Simulation summary

Q: What does PBEsol give for niobium gallium carbide (R3m, No. 160)?
A: The phonon-limited resistivity at 300 K is 17.7 μΩ cm.

Task: estimate the PBEsol result for LaCu2P2 (P-3m1, No. 164).
Answer: phonon-limited resistivity at 300 K 21.4 μΩ cm

Task: estimate the r2SCAN result for TaTiW4Mo2 (P-4m2, No. 115).
Answer: phonon-limited resistivity at 300 K 5.2 μΩ cm

Task: estimate the r2SCAN result for Sc2ZrS4 (Cmmm, No. 65).
Answer: phonon-limited resistivity at 300 K 48.4 μΩ cm

Task: estimate the PBEsol result for La2ScSi2 (Immm, No. 71).
Answer: phonon-limited resistivity at 300 K 60.4 μΩ cm

Q: What does r2SCAN give for Ta2SiP (P4mm) (on the lattice of W2SiP)?
A: The phonon-limited resistivity at 300 K is 19.6 μΩ cm.

Task: estimate the PBEsol result for Cu3GeS4 (I-42m).
Answer: phonon-limited resistivity at 300 K 26.9 μΩ cm

Task: estimate the r2SCAN result for Ti2NbAl3 (P-6m2).
Answer: phonon-limited resistivity at 300 K 47.4 μΩ cm